HSE gives a fluorine–lanthanum defect pair (F_O–La_Hf) in monoclinic HfO2 (space group P21/c) (charge +1, spin 1/2, on the O site with 3 Hf at a mean 2.08 Å, about C1 symmetry, nucleus: Hf with 7 O at 2.03 to 2.23 Å, 3.11 Å from the atom with the most spin) a spin density integrated over the atom's Voronoi cell of -0.004 electrons and a d-orbital spin population in the atom's PAW sphere of -0.004 electrons.
HSE06 + one-dimensional multiphonon theory gives C on Si's site next to a vacancy of N in β-Si3N4 (space group P63/m) (on the N site with 3 Si neighbours at a mean 1.74 Å, net spin 1 μB at charge -2 and 0 μB at charge -3, in a metastable form at charge -3) (remark: the same atoms are lower as another defect; the repulsion is overstated; such values missed their lab check badly, and real capture can be far faster) a direct multiphonon electron capture cross-section at 300 K, charge state -2 of 2e-21 cm², a direct multiphonon electron capture cross-section at 150 K, charge state -2 of 3.1e-23 cm², a direct multiphonon electron capture cross-section at 450 K, charge state -2 of 1.7e-20 cm², a Cn (300 K, direct multiphonon capture, defect charge q = -2 before capture) of 2.8e-14 cm³/s and an Ea of the electron capture cross section around 300 K, defect initially in charge state -2 of 0.15 eV.
r2SCAN+rVV10//rev-vdW-DF2 gives SiH3 on NiSi(111) with mixed Ni/Si termination and a dmap precoverage of 1.9 per nm² (1.54 nm² cell, dmap: 1-dimethylamino-2-propoxide) (remark: the same calculation in rev-vdW-DF2 missed its lab check on clean surfaces; the layer has a lower arrangement that the search missed; the clean surface's cell may differ in width) a change in E_ads with respect to the pristine surface (positive = less strongly bound) of -0.06 eV.
rev-vdW-DF2 on r2SCAN+rVV10 geometries gives the reaction Si-O + NH3 → Si-NH2 + H-O of one molecule with one Si-O bond in amorphous HfSiO4 (at one 1.59 Å bond picked for a low transition state, with the attacked Si bonded to 4 O, and the leaving O to 1 Si and 1 Hf at an angle of 117° to the bond) (remark: barely checked against measurements; a learned potential made the glass; other bonds change too; probably about 0.2 eV too low, to judge by coupled cluster on molecules; the search is unsure in glasses with a metal; the attacked bond doesn't fully break) a saddle-point energy (isolated molecule + pristine glass taken as zero) of 0.13 eV.
HSE gives Se on Si's site next to Sn on Si's site in diamond cubic Si (space group Fd-3m) (charge +1, spin 1/2, about C3v symmetry, nucleus: Sn with 3 Si at 2.52 Å and 1 Se at 2.71 Å, part of the defect, 4.15 Å from the atom with the most spin) (remark: probably depends on the cell's size) a spin density integrated over the atom's Voronoi cell of 0.059 electrons, a local s-channel spin population (PAW-sphere projection) of 0.001 electrons and a l = 1 component of the spin population in the atom's PAW sphere of 0.029 electrons.
r²SCAN gives cubic BN (F-43m) doped with Si on 3.12% of the B sites (2.7×10²¹ cm⁻³) (periodic charge-neutral doping, pristine r2SCAN lattice constants, SOC not included) (remark: the same calculation in HSE06 missed its lab check) an optical effective mass of the undoped host in the rigid-band approximation at the same electron concentration of 0.442 mₑ and an unscreened free-carrier plasma energy from rigid filling of the undoped host's conduction bands to the same electron concentration of 2.88 eV.
r2SCAN+rVV10 predicts that the reaction O-H* + O-BH2* → (O)2BH* + H2 (later ligand exchange; following O-H* + BH3 → O-BH2* + H2; the grafted B is bonded to one O and one OH of the surface) on amorphous SiO2 with 4.1 OH per nm² (1.45 nm² cell) (remark: one patch of a glass that a learned potential made; charges from the smooth valence density) has a QTAIM charge on the reacting O atom at the transition state of -1.51 e and a QTAIM charge on the reacting B atom at the transition state of 2.14 e.
harmonic transition-state theory on RPBE//rev-vdW-DF2 predicts that the reaction Ru(tmm)(CO)3* → Ru(CH2C(CH)CH2)(CO)3* + H* on Ru(10-15) precovered with 2.4 tmm per nm² (1.69 nm² cell, tmm: trimethylenemethane) (remark: the barrier may be far too high, as the path may not begin at the reactant's lowest pose; may be too fast, as any rise to the separated fragments isn't counted) has a log10(reaction probability per collision from the gas) at 300 °C, site blocking by the layer ignored of -20.2.
HSE06-D3(BJ)//r2SCAN+rVV10 predicts that the reaction NH3 → NH2* + H* (dissociative adsorption) on pristine MgO(100) surface (cell cross-section 1.41 nm² parallel to the surface) (remark: r2SCAN+rVV10 missed its lab check on barriers; the products lie above the transition state; the saddle covers only part of the step; the saddle may be that of another motion) has a ΔE‡ (from the start of the path) of 0.03 eV and an ETS relative to separated reactants of -0.33 eV.
r2SCAN+rVV10 predicts that the reaction AlCl3(g) → AlCl2* + Cl* (dissociative adsorption; AlCl2 goes to the N rest atom and Cl to the Al adatom) at an adatom and the nearest rest atom (bare Al and bare N) on clean AlN(000-1)-2×2 with Al adatoms (1.00 nm² cell) has a saddle-point distance R(Al···N) of the bond formed in the reaction of 1.78 Å, a saddle-point distance R(Cl···Al) of the bond formed in the reaction of 2.17 Å and a TS bond length of the scissile Al-Cl bond of 3.41 Å.
TASK on r2SCAN+rVV10 geometries gives a ferroelectric o-phase (Pca21) HfO2 (001) layer between two grounded B-terminated TiB2 (0001) contacts (monodomain ferroelectric 8 cation layers thick, AlB2-phase TiB2 strained to be commensurate with it, sharp interfaces, zero of polarization at cubic fluorite) (remark: the same calculation in r2SCAN+rVV10 missed its lab check; includes any change in the interface's bonding) a ferroelectric modulation of the electron barrier height (polarisation away from minus towards the electrode) of -0.93 eV.
RPBE gives a single Ta adatom on the Al(110) surface (remark: the same calculation in r2SCAN+rVV10 missed its lab check on barriers; the adatom is metastable, as it's lower once it enters or rearranges the surface; it may sink or react before it hops) a ΔE_hop, easy direction of 2.139 eV.